Computed values

At the ωB97M-V/SMD//B3LYP-D4 level, the aqueous cleavage of the Si-N bond of SiF2-NH in the ring SiF2NH(SiH2NH)2 (a cluster model of silicon nitride) by water (helped by H3PO4) (3 further explicit waters, etchant at 1 mol/L, associative path) (remark: this method missed its lab check; ωB97M-V's Si-N barriers are far below those from measured etch rates) shows a free energy of activation ΔG_act (25 °C, max. rise from reactants or any prior minimum) of 76.5 kJ/mol and a log₁₀(k_TST/s⁻¹) per bond (25 °C, [etchant] = 1 M) of -0.6.
According to HSE, In-site Ga neighboring an In vacancy defect in bixbyite indium oxide (In sites with 6 O ligands, mean bond length 2.19 Å, and 6 O ligands, mean bond length 2.19 Å, net spin moment 3 μB when the charge is +2 and 2 μB when it is +1) (remark: the same atoms are lower as another defect; the host also self-traps holes; such energies were too low in their lab check) has a vertical photoionisation energy for hole release from charge state +2 of 1.64 eV.
At the one-shot HSE06 on r2SCAN+rVV10 orbitals and geometries level, a (0001) slab in vacuum with 7 cation layers cleaved from bulk wurtzite AlN (space group P6_3mc) (2×2 cell, 3 pairs of OH⁻ (+ face) and H⁺ (− face), 1 Al → La per 33 Å² cell, dopants in the outermost cation plane at the + face) (remark: not checked against measurements; includes a lasting rearrangement of the host; sensitive to the arrangement of H; the k-mesh can miss a band edge) shows an ionisation energy of the positively polarised face of 5.22 eV, an ionization potential of the negatively polarized surface of 4.11 eV, an electron affinity of the positive polar surface of 1.93 eV, an EA of the negatively polarized surface of 0.82 eV and a computed band gap (counting any surface states) of 3.30 eV.
At the rev-vdW-DF2 level, the reaction cyclo[C(CH3)(Si)CHCHCHCH]* → (MeCp)* + Si* on Si-terminated HfSi(210) (axes b < c < a) (remark: this method missed its lab check; the barrier may be too low, as DFT didn't follow the whole path) shows an ETS − EIS, with the adsorbed reactant as initial state of 0.26 eV.
According to PBE0-D3(BJ)//ωB97X-D3(BJ), the gas-phase ligand exchange TiHCpCl2 + AlH3 → TiH2CpCl + AlH2Cl (remark: not checked against measurements) has a ΔH_rxn at 298 K of 31.6 kJ/mol.
According to RPBE, Si diffusion along the bcc-Mo Σ13 (510)[001] symmetrical tilt grain boundary (remark: the same calculation in r2SCAN missed its lab check) has an energy penalty for substitutional occupancy by Si relative to its most stable state there of 0.03 eV, a relative energy of the substitutional Si–vacancy pair on Mo sites, referenced to the most stable Si state there of 0.81 eV and a relative energy of the Si interstitial or interstitialcy, referenced to the most stable Si state there of 0.00 eV.
According to r2SCAN-D4//ωB97X-D3(BJ), the gas-phase dissociative electron attachment e⁻ + YCp2(SiH3) → YCp(SiH3)⁻ + Cp (remark: not checked against measurements) has a thermochemical threshold at 0 K of 3.57 eV.
At the HSE level, O-site S neighboring the H interstitial in alpha-quartz silica (M_tot = 1 μ_B at q = 0, M_tot = 0 μ_B at q = -1, metastable state at q = 0) (remark: one charge is never the lowest (negative U); such values missed their lab check) shows a photoluminescence linewidth at 0 K for recombination of a conduction-band electron with the defect in charge state 0 of 0.53 eV and a PL band width W(0 K) for hole capture by the -1 state of 0.55 eV.
At the LAK on r2SCAN geometries level, an O atom (bonded to 2 In and 1 Ga; 3.79 Å from the defect) at an O vacancy with one H 3.1 Å away (charge -1; as H on metal; the missing O was bonded to 1 Ga and 2 Zn; the metals nearest to the vacant site are Zn at 1.6 Å, Ga at 1.6 Å, Zn at 2.2 Å, Zn at 2.6 Å and In at 3.3 Å) in In-Ga-Zn oxide (amorphous, 2:1:1 metal atomic ratio) (remark: such values missed their lab check; a learned potential made the glass; the structure isn't a minimum in HSE06; it may ionize in a larger cell; metals trap two of the electrons, and in HSE06 such forms are almost never as stable as charge +1) shows a nuclear quadrupole coupling constant C_Q of ¹⁷O of 4.55 MHz.
At the r2SCAN+rVV10//rev-vdW-DF2 level, C₂H₅(a) → CH₃CH(a) + H(a) on RuAl(110)-Al/Ru (remark: the same calculation in rev-vdW-DF2 missed its lab check; the slab's lower magnetic state isn't used) shows an ETS − EIS, with the adsorbed reactant as initial state of 0.21 eV.
At the collision-limit rate theory on ωB97M-V//ωB97X-D3(BJ) level, the exchange reaction WH₃Cl₂(g) + BH₃(g) → WH₄Cl(g) + BH₂Cl(g) (remark: not checked against measurements; no saddle was found, and the real rate may be far lower; the pair may be trapped as a complex; strong spin-orbit coupling is left out) shows a log10 rate constant (upper bound, cm3 molecule-1 s-1, 100 °C, high-P limit) of -15.5, a log10 rate constant (upper bound, cm3 molecule-1 s-1, 200 °C, high-P limit) of -14.0, a log10 rate constant (upper bound, cm3 molecule-1 s-1, 300 °C, high-P limit) of -13.0 and a log10 rate constant (upper bound, cm3 molecule-1 s-1, 400 °C, high-P limit) of -12.2.
According to HSE, N vacancy close to the GaN(0001)/HfO₂ interface (3.5 Å inside GaN from its N-polar (0001̄) interface with HfO₂ (interface 2), bonded to 4 Ga) (remark: one site in one model) has a total spin magnetisation in charge state -1 of 0.00 μB and a R_min(Ga-Ga) across the vacancy (charge -1) of 2.70 Å.